DFT results

With r²SCAN+rVV10, we obtain for the etch step (*Ge)2(*GeI)GeI + I(g) → (*Ge)2GeI2 + *GeI• (I• breaking the Ge-Ge dimer bond) on germanium (100)-(2×1) with a single iodine on each dimer atom (surface unit cell of 1.28 nm²) (remark: not checked against measurements; without the halogen atom's spin-orbit coupling) an initial-state adsorption energy E_ads (negative values indicate binding) of -0.58 eV.
Calculations on the etch step (*O)SiF3 + CF3(g) → *O• + SiF3(CF3)(g) (CF3• breaking the last Si-O back bond, from the Si side; once the site has reacted with 2 HF) on F/α-cristobalite SiO₂(101) at a coverage of 4.9 nm⁻² (1.63 nm² supercell) with HSE06-D3(BJ)//r²SCAN+rVV10 (remark: not checked against measurements) yield a binding energy of the reactant to the surface (negative if bound) of -0.10 eV, a relative energy of the separated products (separated reactants = 0) of 2.67 eV, a reaction energy from separated reactants to adsorbed products of 2.30 eV and a desorption energy of the gas-phase product of 0.37 eV.
With r²SCAN+rVV10, we obtain for the etch step H(g) → H (on the site's neighbour N), with the surface's Si-N parted (the first reaction of H• near the Si-N back bond of (*N)2SiF2; once the site has reacted with 1 HF) on amorphous Si3N4 with 4.3 F and 4.3 NH per nm² (near the site: one N that starts bonded to Si at 1.72, Si at 1.74 and Si at 1.77 Å, 1.16 nm² cell) (remark: not checked against measurements; one patch of a glass that a learned potential made; one site of one small amorphous model; the surface is metastable, as it has a lower form) a binding energy of the reactant to the surface (negative if bound) of -0.11 eV.
Calculations on the reaction W(CO)6 → W(CO)5* + CO (neutral ligand's displacement) on OH-terminated α-Al₂O₃(0001) with a bridging-OH coverage of 15.3 per nm² (surface cell area 1.37 nm²) with rev-vdW-DF2//r²SCAN+rVV10 (remark: not checked against measurements) yield a binding energy before reaction (negative if bound) of -0.37 eV, a reaction energy after desorption of the gaseous product, relative to the separated reactants of 0.70 eV, a reaction energy ΔE, separated reactants → separated products, at the most favorable site found of 0.49 eV, a reaction energy from separated reactants to adsorbed products, before desorption of 0.52 eV and a desorption energy of the gaseous product of 0.19 eV.
Calculations on the reaction Si-H* + B(OiPr)3 → Si-B(OiPr)2* + iPrOH (ligand exchange on a hydrogen-ended surface) on H-saturated Si(100)-2×1 (two H per dimer, one on each Si) (1.18 nm² surface cell) with RPBE//r²SCAN+rVV10 (remark: not checked against measurements) yield an initial-state adsorption energy ΔE_ads (negative if energetically favourable) of 0.43 eV, a ΔE from infinitely separated reactants to infinitely separated products of 1.44 eV, a ΔE_rxn (separated reactants → separated products, best site found) of 1.39 eV, a reaction energy from isolated reactants to adsorbed products (before desorption) of 1.99 eV and a desorption energy of the gas-phase product of -0.55 eV.
Calculations on the reaction O-H* + Zr(NMe2)4 → O-Zr(NMe2)3* + HNMe2 (first ligand exchange) on hydroxylated m-HfO₂(001) with 7.6 bridging OH per nm² (1.06 nm² surface cell) with r²SCAN+rVV10 (remark: not checked against measurements; crowded by its periodic images) yield an initial-state adsorption energy ΔE_ads (negative if energetically favourable) of -2.52 eV.